Calculations on the reaction H2O2 + Ga(OH)2(SbH2)(H2O) → H2O + Ga(OH)2(OSbH2)(H2O) in aqueous solution (1 mol dm⁻³ in pure water, undissociated forms, no explicit solvent) with PBE0-D3(BJ)/SMD//B3LYP-D4 (remark: checked against only a few measurements) yield a Gibbs free energy of reaction at 25 °C of -326.0 kJ/mol. Calculations on a surface C atom (bonded to 3 H, and to Cl of the adsorbate; 1.3 Å below the adsorbate-free surface's top heavy atom) beside reacted Cl2 (split into CH3Cl (with CH3 from the slab, with no bond to the surface) and Cl (on Si)) on α-cristobalite SiO2(101) surface with 2.4 OSi(CH3)3 and 2.4 OH groups per nm² (0.61 nm⁻² coverage) with PBEsol ΔSCF on r2SCAN+rVV10 geometries (remark: its lab check passed, but had no case like this; one of several forms of this termination; other products may be lower) yield a C 1s binding energy (referenced to the vacuum level of the adsorbate-free surface, calibrated to one measured line) of 290.88 eV. Calculations on Br substituting for one Rh atom at a depth of 4.3 Å in Rh(111) with rev-vdW-DF2 (remark: this method missed its lab check on pure metals) yield a substitution energy ΔE_sub (Br source: HBr gas minus 0.5 H2, Rh sink: solid Rh) of 3.10 eV. Calculations on N at the Σ3 symmetric tilt boundary with (111) boundary plane and [1-10] tilt axis in fcc Ir (0.77 nm² per solute atom) with r²SCAN (remark: not checked against measurements) yield a ΔEFS, interstitial solute from bulk Ir to the cleaved surface, solute not relocated after cleavage (negative if bound) of -2.95 eV.